Formula	Space group	Case	Method	Remark	CBM effective mass [m0]
orthorhombic SnTeS4	Pmn21	two-dimensional crystal, 3 layers	HISS	doubtful	0.41
KRbLi2Te2	P4mm	-	DFT-r2SCAN	-	0.27
tetragonal Cu4Ac4O4SeS3	I4mm	-	DFT-r2SCAN	-	0.36
Mg2NiBr6	C2/m	sheet, 1 layer	r2SCAN+D3(BJ)	-	2.53
monoclinic MgAsTe2Br	C2/m	-	DFT-PBEsol	-	0.22
monoclinic cesium rubidium lithium antimonide CsRb3Li2Sb2	Pm	-	DFT-r2SCAN	-	0.20
GeSnSiC3	P1	-	DFT-r2SCAN	doubtful: the gap is so narrow that the bands may be inverted	0.30
orthorhombic Sc2AsPO8	Amm2	-	GAM	-	1.16
monoclinic rubidium zinc iodide RbZnI3	C2/m	-	DFT (LDA)	-	0.31
Ba4SnGeO8	Pm	-	DFT-r2SCAN	-	0.48
tetragonal VNbGa4P2O16	I-4	-	revTPSS	doubtful	5.75
trigonal boron monoselenide	P-3m1	-	LDA+SOC	-	0.35